First-principles data

* CuAl2 (space group I4/mcm, tetragonal), Fe on the Cu site: PBEsol on r²SCAN geometries μ(Fe) 0.0 μ_B
* ZnO (space group P63mc, hexagonal), Fe_Zn at the (0001) I2 stacking fault, charge +1: r²SCAN μ(Fe) at the nearest site to the fault plane 4.01 μ_B, magnetic moment of the iron atom at a site remote from the fault plane 4.02 μ_B
* TiSi2 (space group Fddd, orthorhombic), Fe on the Ti site: optB86b-vdW on r²SCAN geometries μ(Fe) 0.0 μ_B
* InN (space group P63mc), Fe on In's site at the I2 stacking fault on (0001), charge 0: r²SCAN μ(Fe) at the nearest site to the fault plane 3.90 μ_B, magnetic moment of the iron atom at a site remote from the fault plane 3.91 μ_B
* NiAl (space group Pm-3m, cubic), Fe diffusion by exchange with a vacancy, on Ni's site, paired with a vacancy of Ni: RPBE on r²SCAN geometries m_Fe at the TS 1.05 μ_B
* RuAl (space group Pm-3m), Fe on Al's site at the top of the slip by [001] on (110): r²SCAN (remark: this method probably overstates the magnetism) μ(Fe) at the nearest site to the fault plane 3.17 μ_B, magnetic moment of the iron atom at a site remote from the fault plane 2.79 μ_B
* Si (space group Fd-3m, cubic), interstitial Fe atom at a coherent twin interface on the (111) plane, charge 0: r²SCAN iron local moment at the most favourable fault site 1.68 μ_B, magnetic moment of the iron atom at a site remote from the fault plane 1.93 μ_B
* Ir (space group Fm-3m), Fe on Ir's site at the intrinsic stacking fault on (111): r²SCAN μ(Fe) at the nearest site to the fault plane 3.20 μ_B, magnetic moment of the iron atom at a site remote from the fault plane 3.16 μ_B